First-principles data

| Formula | Case | Theory | Remark | Fermi-referenced Ti 2p3/2 XPS binding energy calibrated to a single measured peak [eV] |
|---|---|---|---|---|
| bare, unpassivated (001) surface of the C54 polymorph of TiSi2 | surface Ti atom (bonded to H and 7 Si, and to C and Ga of the adsorbate; level with the adsorbate-free surface's top heavy atom) beside reacted GaEt3 (split into C4H10Ga (on Si and Ti) and C2H5 (on Si and Ti)), surface coverage 0.64 nm⁻² | RPBE ΔSCF on r2SCAN+rVV10 geometries | its lab check passed, but had no case like this; the thin slab distorts; the surface is metastable, as it has a lower form; its calibration, in a metal, may not carry over; other products may be lower | 453.84 |
| TiN(111) with a mixed O/OH termination (O:OH = 2:1) filling all sites of the next N layer | surface Ti atom (bonded to 3 O, and to 2 F of the adsorbate; 1.0 Å above the adsorbate-free surface's top heavy atom) beside reacted XeF2 (split into Xe (with no bond to the surface) and 2 × F (on Ti)), surface coverage 1.08 nm⁻² | r2SCAN ΔSCF on r2SCAN+rVV10 geometries | its lab check passed, but had no case like this; an idealized termination; its calibration, in a metal, may not carry over; other products may be lower | 456.48 |